First-principles data

Calculations on orthorhombic HfNb2Si6 (C222) with DFT-PBEsol yield a volume of 14.9 Å^3/atom.
With MACE-MPA-0+D3(BJ) (machine-learned potential), we obtain for orthorhombic RbKCu2O4 (Amm2) (remark: doubtful: it relaxed to a cell whose proportions differ from the given one's by over 8%) a volume of 18.1 Å^3/atom.
With rigid-ion Morse (force field), we obtain for Li2TiSiO5 (P4/nmm) (+0.75% biaxial strain in the (001) plane) (remark: doubtful: it relaxed to a cell whose proportions differ from the given one's by over 8%) a volume of 9.8 Å^3/atom.
With DFT (LDA), we obtain for trigonal PbGe2C (P3m1) (pressurized to 0.5 GPa) a volume of 18.5 Å^3/atom.
With GFN1-xTB (tight binding), we obtain for orthorhombic TaWMo2S8 (Pmm2) (under uniaxial strain of -1.6% in the [001] direction) a volume of 16.9 Å^3/atom.
Calculations on trigonal BAlN2 (P3m1) with DFT (LDA) yield a volume of 8.0 Å^3/atom.
With DFT-PBEsol, we obtain for trigonal PbGe7 (P3m1) a volume of 25.5 Å^3/atom.
Calculations on HfSnO4 (I41md) (at 15 GPa) with DFT (LDA) yield a volume of 11.3 Å^3/atom.